Calculated properties

With RPBE//rev-vdW-DF2, we obtain for NbF₅/NbSi₂(101̄2) (Si termination, N(CH₃)₂ precoverage 3.3 nm⁻²) (1.53 nm² surface supercell) (remark: the same calculation in rev-vdW-DF2 missed its lab check on clean surfaces; the surface itself rearranges; an adsorbed state may be short-lived; the search may have missed a lower arrangement of the layer) an adsorption energy E_ads (negative = bound) of 0.86 eV.

Calculations on GaN(101̄0) with OH singly capping each uppermost Ga and H singly capping each uppermost N, at an adsorbed HCl loading of 8.1 per nm² (surface unit cell of 0.99 nm²) with r2SCAN+rVV10 (remark: a rebuilt layer, which a real surface needn't reach) yield a ΔE_vac vs. the unmodified surface (referenced to the potential deep in the slab) of 1.78 eV.

Calculations on polar orthorhombic (Pca21) Hf0.75Zr0.25O2 with Ge on 3.12% of the cation sites (stress-free, one quasi-random Hf23Zr8GeO64 cell, single domain, axis 1 the long one and 3 along the polarization as counted from fluorite) with r2SCAN (remark: not checked against measurements) yield a C44 of 90 GPa, a C55 of 78 GPa and a C66 of 121 GPa.

With binary-encounter-Bethe (BEB) theory on Hartree-Fock orbitals with an ωB97M-V threshold, we obtain for gaseous Hf(OMe)4(PMe3) (name: tetramethoxo(trimethylphosphine)hafnium) (remark: not checked against measurements) a ⟨σ_ion v⟩ for Maxwellian electrons at kT_e = 2 eV of 6.6e-16 m³/s, a ⟨σ_ion v⟩ for Maxwellian electrons at kT_e = 3 eV of 5.4e-15 m³/s, a ⟨σ_ion v⟩ for Maxwellian electrons at kT_e = 5 eV of 3.7e-14 m³/s and a ⟨σ_ion v⟩ for Maxwellian electrons at kT_e = 10 eV of 2.1e-13 m³/s.

With r2SCAN+rVV10, we obtain for (Sc, W):ZrO₂, antipolar orthorhombic Pbca, Sc/(all cations) = 12.5%, W/(all cations) = 6.25% (stress-free, Zr₂₆Sc₄W₂O₆₄ SQS supercell, one configuration) (remark: not checked against measurements) a calculated band-gap energy (counting any defect levels) of 2.74 eV.

With harmonic transition-state theory on r2SCAN+rVV10//rev-vdW-DF2, we obtain for the reaction Si2H6* → 2 SiH3* on Ni/Si-terminated NiSi(111) precovered with 1.9 Me-amd per nm² (1.54 nm² cell, Me-amd: N,N'-dimethylacetamidinate) (remark: the same calculation in rev-vdW-DF2 missed its lab check on clean surfaces' barriers; an adsorbed state may be short-lived; the search may have missed a lower arrangement of the layer; the barrier may be far too high, as the top wasn't joined to the reactant; getting through the layer probably has a higher barrier; no saddle, as the path falls straight to the products) a log10 k_f(200 °C) in s⁻¹ of 7.7, a log10 k_f(300 °C) in s⁻¹ of 8.1 and a log10 k_f(400 °C) in s⁻¹ of 8.4.

With r2SCAN, we obtain for Tiᵢ in boron nitride in F4̄3m (charge-neutral) a nearest-neighbor Ti–B distance (3 B atoms) of 1.90 angstrom, a Ti–B stretching force constant for the 3 nearest B neighbors of 19.6 eV/Å², a Ti–B distance (4th nearest B atom) of 1.92 angstrom, a bond-stretching force constant k between Ti and its 4th closest B atom of 25.3 eV/Å², a nearest-neighbor Ti–N distance (3 N atoms) of 1.93 angstrom and a Ti–N stretching force constant for the 3 nearest N neighbors of 16.5 eV/Å².

Calculations on V_Ga decorated with H near the a-HfO₂/a-InGa₃Zn₂O₈ interface (a-InGa₃Zn₂O₈ side of interface 1, d = 3.0 Å) with HSE06 (remark: one site in one model; the defect moves or rebonds away from this site; includes a wider rearrangement of the stack; the passivant doesn't stay bonded at the defect; an unsure charge correction; not checked against measurements) yield a binding energy (positive if bound) relative to interstitial H 4.9 Å into the amorphous InGa₃Zn₂O₈, Fermi level at the VBM of amorphous InGa₃Zn₂O₈ of 0.07 eV.

With ωB97X-D3(BJ), we obtain for the bimolecular gas-phase exchange Al(C₂H₅)F₂ + Zn(C₂H₅)₂ → Al(C₂H₅)₂F + Zn(C₂H₅)F a molar reaction entropy Δ_rS at T = 298 K and p = 1 bar of -1.5 J/(mol K) and a reaction zero-point energy change ΔE_ZPE of -0.8 kJ mol⁻¹.

Calculations on Ir_Zr in monoclinic zirconium dioxide in P2₁/c (charge -2, spin 1/2, about C1 symmetry, nucleus: O with 1 Ir at 1.99 Å and 3 Zr at 2.12 to 2.28 Å, 1.99 Å from the atom with the most spin) with r2SCAN on HSE06 geometries (remark: this charge is never the stable one; in a test radical the isotropic part was over 25% off the all-electron value) yield an isotropic ¹⁷O hyperfine constant A_iso of -10.6 MHz and an axial component of the ¹⁷O hyperfine tensor, (A∥ − A_iso)/2 of -10.3 MHz.

With r2SCAN with HSE06 band edges, we obtain for Au_B in cubic boron arsenide (remark: spin-orbit coupling matters here, and is left out; less sure for a partly filled d or f shell; a charge may not be stable) a trap level E_t − E_v (2-/-) of 1.65 eV and a trap depth E_c − E_t (2-/-) of 0.18 eV.

With HSE06 on r2SCAN geometries, we obtain for an In atom (bonded to 4 O; 3.06 Å from the defect) at an O vacancy (charge +2; the missing O was bonded to 2 In and 1 Ga; nearest metals Ga at 2.1 Å, In at 2.5 Å, In at 2.7 Å, In at 3.1 Å and In at 3.2 Å) in amorphous oxide of In and Ga in the atomic ratio 3:1 (remark: such values missed their lab check, which had only other elements; a learned potential made the glass) a ¹¹⁵In C_Q of -241 MHz.

With r2SCAN molecular dynamics, we obtain for the recoil ejection of F from the surface of rearranged form of amorphous Al2O3 with F (kick along the outward normal to the F atom, which has 2 F-Al bonds to the surface and lies 1.58 Å below the highest atom, 1.11 nm² cell at 0 K, one trajectory after a recoil of 9.44 eV) (remark: a learned potential made the glass) a maximum force opposing ejection of the F atom of 3.96 eV/Å, a displacement of F along the outward surface normal at the maximum restoring force of 0.72 angstrom, an ejection angle from the surface normal as the F clears the surface of 23 °, a kinetic energy of F parallel to the surface at the moment of escape of 0.24 eV, a substrate kinetic energy as the fluorine atom escapes from the surface of 0.30 eV and a maximum substrate atom displacement at the moment of F escape of 0.38 angstrom.

Calculations on an excess fluorine atom in a-Ti₄₇N₃₃O₂₀ (one simulation box, energy maximum along the lowest-barrier percolating route, surrounded by Ti at 1.94, 1.97 and 2.01 Å, before zero-point correction) with RPBE on rescaled r2SCAN geometries (remark: not checked against measurements; the glass itself settled at a saddle, which makes this unsure; for H in metallic glasses such barriers are mostly above the measured ones; a learned potential made the glass) yield an activation energy Q_p for permeation from gaseous F₂ on a per-atom basis of -1.52 eV.

Calculations on an ordered monolayer of the carboxylic acid C5H10O2 (R-COOH → RCOO* + ½ H2, R = butyl) on clean Nb(110) with BEEF-vdW on rev-vdW-DF2 geometries (remark: this kind of calculation missed its lab check; at one density or more, a carboxylate has bent over, and binds through its carbon too) yield a surface coverage that minimizes the energy per molecule (out of 3.72, 4.34 and 5.21) of 3.72 molecules/nm².

With r2SCAN+rVV10, we obtain for the reaction O-H* + SnBr4 → O-SnBr3* + HBr (first ligand exchange) on OH-covered bixbyite In₂O₃(111), bridging OH site density 3.4 per nm² (surface cell area 1.78 nm²) a bond distance of the new Sn-O bond in the product state of 1.94 angstrom.

Calculations on the reaction Ru(EtCp)2* → Ru(cyclo[C(CHCH3)CHCHCHCH])(EtCp)* + H* on Al-terminated RuAl(100) precovered with 13.6 H per nm² (1.61 nm² surface supercell) with rev-vdW-DF2 (remark: this method missed its lab check on clean surfaces' barriers) yield a forward barrier E_a,fwd, referenced to the adsorbed reactant of 1.14 eV.

With a collision-limit estimate on CCSD(T)//PBE0-D3(BJ), we obtain for the gas-phase reaction Cu(iPr-amd) → Cu + iPr-amd (iPr-amd: N,N'-diisopropylacetamidinato) (remark: not checked against measurements; the program warned about an electronic state) an upper limit of log10 k∞ (k∞ in s⁻¹) at 200 °C of -15.3, an upper limit of log10 k∞ (k∞ in s⁻¹) at 300 °C of -9.6 and an upper limit of log10 k∞ (k∞ in s⁻¹) at 400 °C of -5.6.

Calculations on layered hexagonal AlN co-doped with 12.5 cat% Sr and 12.5 cat% Hf, held flat (stress-free, Al₃₆Sr₆Hf₆N₄₈ SQS supercell, one configuration) with PBEsol (remark: not checked against measurements) yield an a-axis lattice parameter of 3.521 angstrom and a lattice constant c of 4.281 angstrom.

Calculations on a nearest-neighbor v_O–Sc_Hf pair in monoclinic hafnia (at the O site with 4 Hf neighbors (average distance 2.20 Å), spin moment 1 μB in the 0 charge state and 0 μB in the -1 charge state, with the 0 charge state in a metastable structure) with DD-r2SCAN (remark: such values missed their lab check) yield an energy released on relaxing charge state 0 from the equilibrium geometry of charge state -1 to its own of 1.01 eV, a Huang-Rhys parameter for charge state 0, from the relaxed geometry of charge state -1 of 30, an effective mode energy in charge state 0, one-dimensional 0/-1 configuration coordinate of 28 meV, an energy released on relaxing charge state -1 from the equilibrium geometry of charge state 0 to its own of 1.00 eV, a Huang-Rhys parameter for charge state -1, from the relaxed geometry of charge state 0 of 29 and an effective mode energy in charge state -1, one-dimensional 0/-1 configuration coordinate of 28 meV.

Calculations on a vanadium dopant on an Y site in YAl₃N₄ in Cm (alloy with ordered site occupancies) with DD-RSH-CAM (remark: less sure for a partly filled d or f shell; this method missed its lab check) yield a trap level E_t − E_v (+/2+) of 1.32 eV, a trap depth E_c − E_t (+/2+) of 2.94 eV, a trap level E_t − E_v (0/+) of 2.41 eV and a trap depth E_c − E_t (0/+) of 1.84 eV.

Calculations on the reaction Ir(Me-amd)(CO)2* → Ir(Me-amd)(CO)* + CO* on Ir(111) precovered with 1.9 Me-amd per nm² (1.61 nm² cell, Me-amd: N,N'-dimethylacetamidinate) with optB88-vdW//rev-vdW-DF2 (remark: the same calculation in rev-vdW-DF2 missed its lab check on clean surfaces' barriers) yield a forward barrier E_a,fwd, referenced to the adsorbed reactant of 0.14 eV, a saddle-point energy with respect to the gaseous reactant of -2.97 eV and a ΔE_a,app (covered − clean), with gas-phase reference states of 0.24 eV.

Calculations on the gas-phase dissociative electron attachment e⁻ + NbCl4(NHtBu) → NbCl3(NHtBu) + Cl⁻ with PBE0-D3(BJ)//ωB97X-D3(BJ) (remark: not checked against measurements) yield a 0 K thermochemical limit for the reaction of -0.58 eV.

With transition-state theory with Eckart tunneling on PW6B95-D3(BJ)//ωB97X-D3(BJ), we obtain for the bimolecular gas-phase exchange Sn(CH₃)₂Cl₂ + Al(CH₃)₃ → Sn(CH₃)₃Cl + Al(CH₃)₂Cl (remark: not checked against measurements; overstated, as the saddle lies below the reactants) a log10 of the high-pressure-limit rate constant (cm³ molecule⁻¹ s⁻¹) at 100 °C of -16.0, a log10 of the high-pressure-limit rate constant (cm³ molecule⁻¹ s⁻¹) at 200 °C of -15.8, a log10 of the high-pressure-limit rate constant (cm³ molecule⁻¹ s⁻¹) at 300 °C of -15.7 and a log10 of the high-pressure-limit rate constant (cm³ molecule⁻¹ s⁻¹) at 400 °C of -15.5.